Task: estimate the HSE06 result for the N_O–Mg_Si pair in α-quartz silicon dioxide (P3221) (lowest-energy configuration for each charge state) (remark: the supercell may bias an open shell's anisotropy; depends on the cell's size; not checked against measurements).
Answer: minimum principal component of the elastic dipole tensor, charge state +1, Fermi level at the valence band maximum (positive for expansion) -21.7 eV, intermediate principal component of the defect elastic dipole in charge state +1, Fermi energy at the valence-band maximum, positive for a defect that expands the host 4.5 eV and largest principal elastic dipole component, q = +1, Fermi level referenced to and set at the VBM (positive sign for lattice dilation) 5.3 eV